* elementary step Ni(CH2CHCH2)2* → Ni(CH2CHCH2)(CH2CHCH)* + H* on NiSi(111) (Ni/Si termination, CH3 precoverage 5.2 nm⁻²), periodic surface cell of 1.16 square nanometres: rev-vdW-DF2 (remark: this method missed its lab check on clean surfaces' barriers; the surface itself rearranges; the layer rearranges into a higher form than its reference, and a lower one may exist) ETS − EIS, with the adsorbed reactant as initial state 1.42 eV, TS energy vs. gas-phase reactant 0.94 eV
* the reaction IrCl(CO)3* → IrCl(CO)2* + CO* on Ir(111) precovered with 21.3 B per nm², 1.03 nm² cell: rev-vdW-DF2 (remark: this method missed its lab check on clean surfaces' barriers; the surface itself rearranges; an adsorbed state may be short-lived; the barrier may be too high, as the path starts above the reactants' lowest state; the search may have missed a lower arrangement of the layer) ETS − EIS, with the adsorbed reactant as initial state 1.08 eV